* an isolated pair of neutral Cu and W atoms, lowest electronic state found, classical scattering by the repulsive part of the potential, W striking Cu at rest, by laboratory energy: scalar-relativistic r2SCAN (remark: not checked against measurements) Sn at 389 eV 618 eV Å², Sn at 1168 eV 1210 eV Å², Sn at 3893 eV 2350 eV Å², Sn at 11679 eV 3990 eV Å²
* two-atom system of uncharged Br and Sn in free space, lowest electronic state found, classical scattering, repulsive part of the potential, Br projectile on a stationary Sn target, lab-frame energy: scalar-relativistic r2SCAN (remark: not checked against measurements) Sn at 167 eV 400 eV Å², Sn at 502 eV 754 eV Å², Sn at 1673 eV 1410 eV Å², Sn at 5019 eV 2200 eV Å²